Computed values

Au single atom on pristine GaSe monolayer, free-standing, at the transition state for passing through by r²SCAN+rVV10 → deformation energy of the sheet 1.81 eV